First-principles data

Compound & Symmetry & Case & Functional & Calculated energy gap between occupied and unoccupied states [eV] \\
\hline
As6GaIn6P & Cm, monoclinic & sulfur dopant on an arsenic site (site 2 of 6), 1 out of 18 & r²SCAN & 0.000 \\